Computed values

Q: What does HSE06-D3(BJ) on r2SCAN+rVV10 geometries give for one CO2 molecule on free-standing monolayer h-BN with a ten-atom hole (two fused rings) whose 8 rim atoms each carry one H (the relaxed defect's two sides differ, and one is called the upper, at the transition state for passing through)?
A: The calculated occupied–unoccupied gap at the Brillouin-zone centre (94-atom periodic sheet) is 5.61 eV.

Q: What does HSE06-D3(BJ) on r2SCAN+rVV10 geometries give for a pristine free-standing h-BN monolayer with one Ne atom on its surface (at the physisorption minimum)?
A: The calculated occupied–unoccupied gap at the Brillouin-zone centre (72-atom periodic sheet) is 5.64 eV.